DFT results

MoSiC$_2$ [R3m]
functional: PBEsol
density of states within about 0.2 eV of the Fermi level: 0.400 states/eV per atom
mean Fermi velocity: 3.077 10⁵ m/s

HfTiNb$_2$C$_2$N$_2$ [P3m1], +2% uniaxial strain along [11-20], other dimensions held
functional: MS2
density of states within about 0.2 eV of the Fermi level: 0.215 states/eV per atom

SnSb [Pmna]
functional: PBE
remark: doubtful: the k-mesh, or the interpolation on it, may be too coarse
density of states within about 0.2 eV of the Fermi level: 0.504 states/eV per atom

silver telluride AgTe$_3$ [Im$\bar{3}$m], -1.5% uniaxial strain along [111]
functional: revPBE+D3(BJ)
remark: doubtful
density of states within about 0.2 eV of the Fermi level: 0.412 states/eV per atom
mean Fermi velocity: 8.120 10⁵ m/s

Ga$_2$Sb$_3$N$_4$As [Imm2]
functional: TPSS
remark: doubtful
density of states within about 0.2 eV of the Fermi level: 0.242 states/eV per atom

Pd$_3$Cu$_3$Sn$_2$ intermetallic [R$\bar{3}$m], at 4 GPa
functional: PBE
density of states within about 0.2 eV of the Fermi level: 0.307 states/eV per atom

C$_5$Si$_3$ [P3m1]
functional: RPBE
density of states within about 0.2 eV of the Fermi level: 0.154 states/eV per atom

RhAuPb$_4$ intermetallic [I422]
functional: SCAN
density of states within about 0.2 eV of the Fermi level: 0.528 states/eV per atom

Tc$_2$Al intermetallic [I4/mmm], -2.25% uniaxial strain along [001], other dimensions held
functional: optB88-vdW
density of states within about 0.2 eV of the Fermi level: 0.557 states/eV per atom
mean Fermi velocity: 4.428 10⁵ m/s
energy relative to the unstrained cell: 6.472 meV/atom
uniaxial stress, positive in tension: -6.746 GPa

ordered TaW$_{0.5}$Mo$_{1.5}$ [Amm2], +6.75% shear strain between [001] and [100]
functional: PW91
density of states within about 0.2 eV of the Fermi level: 0.521 states/eV per atom

palladium iron nickel oxide Pd$_2$FeNiO$_4$ [C2/m]
functional: r²SCAN
density of states within about 0.2 eV of the Fermi level: 0.471 states/eV per atom
spin polarisation near the Fermi level: 46.95 %
largest spin moment on one atom: 3.564 μB

hafnium vanadium nitride HfVN$_2$ [P4/mmm]
functional: r²SCAN
density of states within about 0.2 eV of the Fermi level: 0.348 states/eV per atom
mean Fermi velocity: 4.923 10⁵ m/s